{"formula": "ordered Hf0.5Ti0.5O2", "sg": "No. 8", "case": "+3% (010) biaxial strain", "xc": "DFT (r2SCAN)", "remark": "doubtful", "m_e* [m_0]": 5.05}
{"formula": "SnSi6C7", "sg": "No. 160", "case": "+2% (0001) biaxial strain, out-of-plane dimension fixed", "xc": "DFT (r2SCAN)", "m_e* [m_0]": 0.39}
{"formula": "SnSi2C3", "sg": "No. 119", "xc": "DFT (PBE)", "m_e* [m_0]": 0.30}
{"formula": "In3Ga3S2Se4", "sg": "No. 8", "case": "ε_[100] = -1%, uniaxial", "xc": "DFT (LDA)", "m_e* [m_0]": 0.09}
{"formula": "HfPtS4", "sg": "No. 10", "case": "+1.5% (100) biaxial strain", "xc": "r2SCAN+D3(BJ)", "m_e* [m_0]": 0.45}
{"formula": "ordered GeS0.25Se0.75", "sg": "No. 6", "case": "+2.4% (001) biaxial strain", "xc": "DFT (LDA)", "m_e* [m_0]": 0.26}
{"formula": "ordered Y3Sc0.5Ga0.5N4", "sg": "No. 10", "case": "-1.2% (001) biaxial strain", "xc": "DFT (PBEsol)", "remark": "doubtful: the gap is so narrow that the bands may be inverted", "m_e* [m_0]": 0.16}
{"formula": "ordered BaZr0.5Ti0.5O3", "sg": "No. 38", "case": "+1.5% (001) biaxial strain", "xc": "DFT (PBEsol)", "m_e* [m_0]": 0.72}
{"formula": "HfGeSi2O8", "sg": "No. 119", "xc": "DFT (PBE)", "m_e* [m_0]": 0.36}
{"formula": "Ba3Ti2ZrO9", "sg": "No. 65", "case": "-2.4% (001) biaxial strain, out-of-plane dimension fixed", "xc": "DFT (r2SCAN)", "m_e* [m_0]": 0.66}
{"formula": "La2LuScO6", "sg": "No. 6", "xc": "DFT (PBEsol)", "m_e* [m_0]": 0.64}
{"formula": "CdF2", "case": "sheet, uniaxial strain of +3.2% parallel to the shortest primitive vector, no Poisson relaxation", "xc": "DFT (r2SCAN)", "m_e* [m_0]": 0.54}